With vdW-DF-cx, we obtain for H substituting for N (site 4 of 4) in Hf3Ti4N7 (space group R-3m) (14.3% H) an electronic DOS in a window of about ±0.4 eV centered on the Fermi energy of 0.404 states/eV per atom.

Calculations on Sb substituting for Nb in NbW2S3Se3 (space group P3m1) (1 in 4) with PBEsol+DMFT yield a largest long-lived d-shell local moment in the paramagnetic state of 0.115 μ_B and a largest instantaneous d-shell magnetic moment of 1.685 μ_B.

With MACE-MPA-0 (machine-learned potential), we obtain for Al<sub>3</sub>Cu<sub>3</sub>Ni<sub>3</sub>Nb<sub>2</sub>Ti (space group Imm2) a Voigt–Reuss–Hill shear modulus of 55.65 GPa, a polycrystalline Young's modulus (Hill) of 150.1 GPa, a Γ-point frequency of the computational cell's topmost phonon branch of 303.3 1/cm, a ΔE<sub>mix</sub> vs. F-43m TiNiCuAl and F-43m NbNiCuAl of -2.227 meV/atom, a Poisson's ratio (Hill) of 0.349 and a polycrystalline longitudinal sound velocity of 5.878 km/s.

With r2SCAN+SOC, we obtain for the (1 1 0) surface of Hf-Zr-Mo-Zn compound HfZrMoZn (space group F-43m) (4.7 Å film) an electronic DOS in a window of about ±0.2 eV centered on the Fermi energy of 1.179 states/eV per atom.

Calculations on yttrium on the lanthanum site (Y<sub>La</sub>) (site 1 of 2) in La<sub>6</sub>Sb<sub>5</sub>Se (space group C2/m) (1 in 18) with r2SCAN yield an electronic DOS in a window of about ±0.4 eV centered on the Fermi energy of 0.239 states/eV per atom.

With PBEsol, we obtain for the La-Ir-Au-Ga compound LaIrAuGa<sub>2</sub> (space group P4/nmm) an electronic DOS in a window of about ±0.2 eV centered on the Fermi energy of 0.694 states/eV per atom.

With HSE12s, we obtain for a neutral cobalt monovacancy (V<sub>Co</sub>) (6-fold site) in Nb-Co compound NbCo<sub>5</sub> (space group F-43m) (24-atom cell) an electronic DOS in a window of about ±0.4 eV centered on the Fermi energy of 0.395 states/eV per atom, a spin polarization near the Fermi level of -30.32 %, a total magnetization of the cell of 31.09 μ_B and a maximum local spin moment of 2.159 μ_B.

With TASK, we obtain for sulfur on the oxygen site (S<sub>O</sub>) (site 2 of 3) in manganese tin oxide Mn<sub>4</sub>SnO<sub>8</sub> (space group C2/m) (1 in 16) (remark: not the ground state) a total magnetization of the cell of 32 μ_B and a maximum local spin moment of 3.911 μ_B.

With r2SCAN+D3(BJ)-ATM, we obtain for the (1 1 0) surface of Mo-Pt-Cu compound MoPt<sub>5</sub>Cu<sub>4</sub> (space group P4/mmm) (7.8 Å film) an electronic DOS in a window of about ±0.2 eV centered on the Fermi energy of 0.694 states/eV per atom.

With HSE06, we obtain for a neutral phosphorus monovacancy (V<sub>P</sub>) (site 3 of 5) in Al<sub>5</sub>InP<sub>5</sub>Sb (space group Cm) (36-atom cell) (remark: doubtful: the k-mesh, or the interpolation on it, may be too coarse) a total magnetization of the cell of 0.500 μ_B and a maximum local spin moment of 0.037 μ_B.

Calculations on a sheet of Ag2RuBr6 (space group R-3) (2 layers) with HSE06+D3(BJ) yield a conduction band minimum below the vacuum level of 6.2 eV.

Experiment gives WO2 (P21/c) a formation enthalpy of -562.8 kJ/mol. Calculations on the tungsten oxide WO<sub>2</sub> (space group Fm-3m) with HSE06 (remark: doubtful: it includes the strain energy of another functional's geometry) yield a formation energy from the elements of -1.2 eV atom⁻¹.